Calculated properties

crystal, case, theory, remark, "lg(r_net / s⁻¹) per site, competing pathways excluded, T = 150 °C", "lg(r_net / s⁻¹) per site, competing pathways excluded, T = 250 °C", "lg(r_net / s⁻¹) per site, competing pathways excluded, T = 350 °C", "lg(r_net / s⁻¹) per site, competing pathways excluded, T = 450 °C"
amorphous SiO2 with 4.1 OH/nm², "reaction O-H* + hexyne → O-(hexyne·H)* (hexyne = 3-hexyne), 1.45 nm² slab cell, gas phase at 10 Pa", transition-state theory on HSE06-D3(BJ)//r2SCAN+rVV10, r2SCAN+rVV10 missed its lab check on sticking probabilities; one patch of a glass that a learned potential made; the slab has a lower form, -11.0, -9.2, -7.9, -7.0